Calculated properties

zirconium ruthenium osmium silicide Zr2Ru3OsSi2 in Pn-3m, no. 224 by r²SCAN => calculated band-gap energy 0.4 eV
NaAg3Ge4Si3S12 in R3c, no. 161 by HSE => calculated band-gap energy 3.2 eV